## ordered PbSe0.5Te0.5 [No. 99], +0.5% uniaxial strain along [001]
MACE-MPA-0 (machine-learned potential) results
ΔE vs. the undeformed cell: 0.146 meV per atom
uniaxial stress (tension positive): 0.281 GPa

## ordered In0.2Ga0.8P [No. 160]
GFN1-xTB (tight binding) results
remark: without LO-TO splitting
highest-frequency Γ mode without LO–TO splitting: 368 cm^-1

## BeHgZn6S8 [No. 156]
PBEsol results
volume per atom: 19.3 Å³ per atom

## Sr2ZrRuO6 [No. 87], +4.5% biaxial strain in the (001) plane
r2SCAN results
net magnetization: 0.20 Bohr magnetons per atom

## NiAs2 [No. 15]
LDA results
remark: without LO-TO splitting
highest-frequency Γ mode without LO–TO splitting: 332 cm^-1

## Pt2SSeTe2 [No. 156]
revPBE results
D(E) averaged from about 0.2 eV below to about 0.2 eV above E_F: 0.299 states/eV per atom

## HfSeTe [No. 156], +3% uniaxial strain along [11-20], other dimensions held
optB88-vdW results
D(E) averaged from about 0.2 eV below to about 0.2 eV above E_F: 0.169 states/eV per atom

## MgZn2Te3 [No. 44]
HSE06@PBE results
calculated band gap E_g: 2.44 eV

## LaCeBr6 [P-6]
PET-OMat-S (machine-learned potential) results
volume per atom: 32.0 Å³ per atom

## PdNiGe [P3m1], +1.6% biaxial strain in the (0001) plane, other dimensions held
PBE results
D(E) averaged from about 0.2 eV below to about 0.2 eV above E_F: 0.533 states/eV per atom
ΔE vs. the undeformed cell: 7.752 meV per atom
mean in-plane stress (negative in compression): 5.408 GPa

## RuIrAgCu [No. 156]
MACE-MPA-0 (machine-learned potential) results
B_0: 169 GPa

## ordered W0.4Mo0.6N [No. 187], +1.6% biaxial strain in the (0001) plane
PBEsol results
strain perpendicular to the (0001) plane: -1.037 %

## GeSnC2 [P-6m2]
rev-vdW-DF2 results
remark: doubtful
calculated band gap E_g: 0.74 eV

## SrRuO3 [No. 63]
MS2 results
remark: doubtful: it includes the strain energy of another functional's geometry
E − E(I4/mcm): 61.88 meV per atom

## ordered Hf0.125Ti0.875Si [No. 6]
r2SCAN results
volume per atom: 15.0 Å³ per atom

## TiW3 [No. 12], -1% uniaxial strain along [010]
r2SCAN results
longest W bond length in the first coordination shell: 3.201 Å
⟨ε_⊥⟩: 0.345 %